Crystal	Space group	System	Functional	Remark	Isotropic ³¹P hyperfine coupling a [MHz]	Axial ³¹P hyperfine coupling b (A∥ = a + 2b) [MHz]
zinc-blende gallium monophosphide	F-43m	manganese at the gallium position (Mn_Ga), charge 0, spin 2, about C3v symmetry, nucleus: P with 4 Ga at 2.36 Å, 5.98 Å from the atom with the most spin, mean of 3 alike	HSE06	the isotropic part lacks core polarization	0.34	-2.75